DFT results

Compound; Case; Theory; Remark; Binding energy (positive if bound) relative to interstitial H 6.9 Å into the amorphous InGaZn4O7 (Fermi level at the VBM of amorphous InGaZn4O7) [eV]
N on O's site with added H near the interface of amorphous Al2O3 on amorphous InGaZn4O7; 2.2 Å into the amorphous InGaZn4O7 from interface 1; r²SCAN; "one site in one model; includes a wider rearrangement of the stack; the passivant doesn't stay bonded at the defect; an unsure charge correction; its depth differs with its charge; not checked against measurements"; -0.52